LDA run on CoAl2 in No. 139 finished: elastic stiffness c13 = 125.7 GPa, elastic stiffness c33 = 222.7 GPa, elastic stiffness c44 = 154.4 GPa, Poisson's ratio (Voigt–Reuss–Hill average) = 0.300
HSE06 run on Mg2Cd2HgSeTe4 in No. 8, (010) biaxial strain, ε = -2% finished: distance from Mg to its farthest first-shell neighbor = 2.787 Å, strain along the (010) plane normal = 1.895 %
r2SCAN run on In4Ga2Sb5As in No. 156 finished: V/N = 32.0 A^3/atom
HSE06 run on K2NaLiS2 in P-4m2 finished: calculated Eg (direct) = 4.007 eV